Calculated properties

Zr on Hf's site next to Zr on Hf's site in monoclinic HfO2 in P21/c (charge -1, spin 1/2, about C1 symmetry, nucleus: Zr with 7 O at 2.09 to 2.30 Å, part of the defect and with the most spin) was studied in HSE06 hybrid DFT, where its net unpaired spin inside the atomic Voronoi polyhedron equals 0.319 electrons, its integrated s spin density inside the atomic PAW sphere equals 0.027 electrons, its d-projected spin magnetization within the atom's PAW sphere equals 0.237 electrons and its f component of the site's PAW-sphere spin magnetisation equals 0.001 electrons.
Ga on Si's site next to Ga on Si's site in 4H-SiC in P63mc (4H polytype, charge -1, spin 1/2, on the hexagonal site of Si and the hexagonal site of Si, about Cs symmetry, nucleus: Si with 4 C at 1.83 to 1.89 Å, 1.83 Å from the atom with the most spin) was studied in HSE06 hybrid DFT, where its net unpaired spin inside the atomic Voronoi polyhedron equals 0.002 electrons, its integrated s spin density inside the atomic PAW sphere equals -0.002 electrons, its local p-channel spin population (PAW-sphere projection) equals -0.006 electrons and its d-projected spin magnetization within the atom's PAW sphere equals 0.007 electrons.